Simulation summary

Compound & System & Theory & Remark & Result \\
\hline
interstitial H in amorphous In-Ga-Zn oxide (In:Ga:Zn = 1:2:1) & 171-atom sample no. 3 & r2SCAN + transition-state theory & a learned potential made the glass; the activation energy is too high, to judge by measurements & defect diffusivity at 100 °C in charge state +1, as log10(D in cm²/s) -17.8 \\
interstitial H in amorphous In2O3 (in cells of 150 atoms) & 150-atom cell, configuration 1 & HISS + transition-state theory with r2SCAN prefactors & a learned potential made the glass; the activation energy is too high, to judge by measurements on In-Ga-Zn oxides & defect diffusivity at 100 °C in charge state +1, as log10(D in cm²/s) -18.1; defect diffusivity at 200 °C in charge state +1, as log10(D in cm²/s) -14.5; defect diffusivity at 300 °C in charge state +1, as log10(D in cm²/s) -12.1; defect diffusivity at 400 °C in charge state +1, as log10(D in cm²/s) -10.5 \\
interstitial H in non-crystalline In-Ti oxide of metal ratio In:Ti = 5:1 & 155-atom cell, configuration 5 & HSE06 + transition-state theory with r2SCAN prefactors & a learned potential made the glass; the activation energy is too high, to judge by measurements on In-Ga-Zn oxides & defect diffusivity at 100 °C in charge state +1, as log10(D in cm²/s) -18.1; defect diffusivity at 200 °C in charge state +1, as log10(D in cm²/s) -14.4; defect diffusivity at 300 °C in charge state +1, as log10(D in cm²/s) -12.1; defect diffusivity at 400 °C in charge state +1, as log10(D in cm²/s) -10.4 \\
interstitial H in non-crystalline In-W oxide of metal ratio In:W = 5:1 & 165-atom cell, configuration 5 & r2SCAN + transition-state theory & a learned potential made the glass; the activation energy is too high, to judge by measurements on In-Ga-Zn oxides & log₁₀ D$_{eff}$ (cm² s⁻¹) at 100 °C, accounting for trapping in charge state -1, with the Fermi level at the conduction-band minimum -15.4; log₁₀ D$_{eff}$ (cm² s⁻¹) at 200 °C, accounting for trapping in charge state -1, with the Fermi level at the conduction-band minimum -12.6; log₁₀ D$_{eff}$ (cm² s⁻¹) at 300 °C, accounting for trapping in charge state -1, with the Fermi level at the conduction-band minimum -10.8; log₁₀ D$_{eff}$ (cm² s⁻¹) at 400 °C, accounting for trapping in charge state -1, with the Fermi level at the conduction-band minimum -9.5 \\
interstitial H in non-crystalline Ga-Zn oxide of metal ratio Ga:Zn = 5:1 & 174-atom cell, configuration 6 & r2SCAN + transition-state theory & a learned potential made the glass; the activation energy is too high, to judge by measurements & log₁₀ D$_{eff}$ (cm² s⁻¹) at 100 °C, accounting for trapping in charge state -1, with the Fermi level at the conduction-band minimum -23.3 \\
H interstitial defect in a low-density amorphous InGaZnO$_4$ network (4.75 g cm⁻³) & 168-atom cell, configuration 7 & HSE06 (relaxed in HSE06) + transition-state theory with r2SCAN prefactors & a learned potential made the glass; the activation energy is too high, to judge by measurements & defect diffusivity at 100 °C in charge state +1, as log10(D in cm²/s) -19.5; defect diffusivity at 200 °C in charge state +1, as log10(D in cm²/s) -15.8; defect diffusivity at 300 °C in charge state +1, as log10(D in cm²/s) -13.3; defect diffusivity at 400 °C in charge state +1, as log10(D in cm²/s) -11.6 \\
H at an interstitial site in amorphous In-Ga-Zn oxide (In:Ga:Zn = 2:1:1 at. ratio) & 171-atom cell, configuration 8 & r2SCAN + transition-state theory & a learned potential made the glass; the activation energy is too high, to judge by measurements & defect diffusivity at 100 °C in charge state +1, as log10(D in cm²/s) -21.0 \\
interstitial H in amorphous In-Ga-Zn oxide (In:Ga:Zn = 1:3:6) & 154-atom sample no. 7 & DD-PBE0 + transition-state theory with r2SCAN prefactors & a learned potential made the glass; the activation energy is too high, to judge by measurements & defect diffusivity at 100 °C in charge state +1, as log10(D in cm²/s) -15.9; defect diffusivity at 200 °C in charge state +1, as log10(D in cm²/s) -12.8; defect diffusivity at 300 °C in charge state +1, as log10(D in cm²/s) -10.8; defect diffusivity at 400 °C in charge state +1, as log10(D in cm²/s) -9.4 \\
H at an interstitial site in amorphous In-Ga-Zn oxide (In:Ga:Zn = 1:1:2 at. ratio) & 162-atom cell, configuration 4 & HISS + transition-state theory with r2SCAN prefactors & a learned potential made the glass; the activation energy is too high, to judge by measurements & log₁₀ D$_{eff}$ (cm² s⁻¹) at 400 °C, accounting for trapping in charge state -1, with the Fermi level at the conduction-band minimum -12.7 \\